DFT results

At the DD-PBE0 on HSE06 geometries level, Cl on O's site next to Y on Al's site in alpha-Al2O3 (space group R-3c) (charge 0, spin 1/2, about C1 symmetry, nucleus: Al with 5 O at 1.78 to 2.03 Å and 1 Cl at 2.12 Å, 4.15 Å from the atom with the most spin) (remark: this charge is never the stable one) shows a ²⁷Al nuclear quadrupole coupling constant (NQCC) of -7.21 MHz and a spin density integrated over the atom's Voronoi cell of 0.034 electrons.